DFT results

Q: What does non-SCC DFTB (tight binding) give for w-BN [P63mc] (biaxial ε∥ = +1%, (10-10) plane)?
A: The energy relative to the unstrained cell is 2.768 meV/atom and the mean in-plane stress, positive in tension is 6.785 GPa.